DFT results

compound  space group  method  result
CuAgSe  Cmcm  r2SCAN shifted to the HSE06 gap  static refractive index n(0) 3.25; high-frequency relative permittivity 10.5; real part of the complex refractive index at 589 nm 3.33; long-wavelength birefringence 0.681; refractive-index anisotropy at 589 nm 0.436; optical absorption edge at 1 μm⁻¹ (direct transitions only) 1.09 eV
LiFeF5  C2/c  r2SCAN+U shifted to the HSE06 gap  static refractive index n(0) 1.69; high-frequency relative permittivity 2.85; real part of the complex refractive index at 589 nm 1.74; long-wavelength birefringence 0.221; refractive-index anisotropy at 589 nm 0.253; Abbe no. 17